In the lab, Ni3Al (Pm-3m) shows a bulk modulus of 174 GPa. With revPBE, we obtain for L12 trinickel aluminide a bulk modulus of 172 GPa.

Experiment gives Cr2N (P-31m) a formation enthalpy of -30.5 kcal/mol (298 K). With PBE+D3, we obtain for dichromium nitride (P-31m, no. 162) a formation energy of -0.44 eV per atom.